HISS run on an O vacancy near the interface of SiO2 on 4H-SiC(1-100), 5.5 Å into the amorphous SiO2 from interface 1, at a site bonded to 2 Si (remark: one site in one model; the same calculation in HSE06 missed its lab check) finished: ε(+2/0) − E_VBM, 4H-SiC = 0.89 eV